DFT results

Formula	System	Functional	Remark	Result
hydroxylated α-Al₂O₃(0001) (15.3 bridging OH nm⁻²)	reaction O-H* + AlH3(NMe3) → O-AlH2(NMe3)* + H2 (first ligand exchange), calculated in a cell of 1.37 square nanometers	HSE06-D3(BJ)//r2SCAN+rVV10	not checked against measurements	energy of adsorption of the unreacted species (exothermic taken as negative) -1.25 eV; overall reaction energy ΔE (isolated reactants → isolated products) -1.57 eV; energy of the separated products relative to the separated reactants for the best site identified -1.88 eV; ΔE_rxn from separated reactants to products still adsorbed on the surface -1.68 eV; energy cost of releasing the product molecule from the surface into the gas phase 0.11 eV
H-Ge(111) surface with each top Ge atom singly terminated	etch step (*Ge)GeHF2 + H2O(g) → *GeH + GeHF2(OH)(g) (H2O breaking the last Ge-Ge back bond), computational cell spanning 1.25 nm² in the surface plane	r2SCAN+rVV10	not checked against measurements	adsorption energy of the pre-reaction complex (negative if exothermic) -0.34 eV; overall reaction energy (isolated reactants to isolated products) 0.30 eV; E(adsorbed products) − E(separated reactants) 0.07 eV; energy required to desorb the volatile reaction product 0.23 eV
a-SiO₂ with 4.1 F atoms/nm²	etch step (*O)SiF3 + H(g) → *OH + SiF3(g) (H• breaking the last Si-O back bond, from the O side; once the site has reacted with 1 HF), Si centre, initial bonds to F/F/F/O of 1.56/1.57/1.57/1.61 Å, 1.61 Å bond ruptured, surface supercell of 1.45 nm²	HSE06-D3(BJ)//r2SCAN+rVV10	not checked against measurements; one patch of a glass that a learned potential made; one site of one small amorphous model; the surface is metastable, as it has a lower form	adsorption energy of the pre-reaction complex (negative if exothermic) -0.01 eV; overall reaction energy (isolated reactants to isolated products) 0.71 eV
pristine AlN(112̄0)	reaction CBr4(g) → CBr3* + Br* (dissociative adsorption; CBr3 goes to the N atom and Br to the Al atom) at two bonded surface atoms (bare Al and bare N), calculated in a cell of 1.07 square nanometers	r2SCAN+rVV10	not checked against measurements	energy of adsorption of the unreacted species (exothermic taken as negative) -1.10 eV; product energy relative to the isolated reactants -3.57 eV
pristine InP(110)	reaction H2S(g) → SH* + H* (dissociative adsorption; SH goes to the In atom and H to the P atom) at two top atoms that face each other across a trough (bare In and bare P), calculated in a cell of 1.47 square nanometers	r2SCAN+rVV10	not checked against measurements	energy of adsorption of the unreacted species (exothermic taken as negative) -0.89 eV; product energy relative to the isolated reactants -0.94 eV
otherwise H-terminated 3C-SiC(001)-(2×1) surface	reaction H(g) + CH3* → CH4(g) (abstraction by a radical) at a surface Si atom, neighbouring Si capped by H, 1.52 nm² simulation cell	rev-vdW-DF2//r2SCAN+rVV10	not checked against measurements; the surface has already gained unpaired spins	precursor-state adsorption energy before reaction (negative = bound) -0.73 eV
(0001) LaF₃ surface	ligand transfer F* + CF3COOH → CF3COO* + HF, which hands CF3COO to a top La atom (originally bonded to 9 F), simulation cell with a 1.33 nm² cross-section parallel to the surface	rev-vdW-DF2//r2SCAN+rVV10	not checked against measurements	adsorption energy of the unreacted molecule (negative = exothermic) -0.92 eV; overall reaction energy, separated reactants to separated products -0.15 eV; reaction energy to the adsorbed products, referenced to the separated reactants, excluding desorption -0.77 eV; reaction energy of the product desorption step 0.62 eV
β-phase Si₃N₄ (0001) surface functionalized with fluorine at 6.0 atoms/nm² and NH at 6.0 groups/nm²	etch step (*N)SiF3 + H2O(g) → *NH + SiF3(OH)(g) (H2O breaking the last Si-N back bond; once the site has reacted with 2 HF), computational cell spanning 1.50 nm² in the surface plane	r2SCAN+rVV10	not checked against measurements	adsorption energy of the pre-reaction complex (negative if exothermic) -0.49 eV; overall reaction energy (isolated reactants to isolated products) -0.42 eV; E(adsorbed products) − E(separated reactants) -0.74 eV; energy required to desorb the volatile reaction product 0.32 eV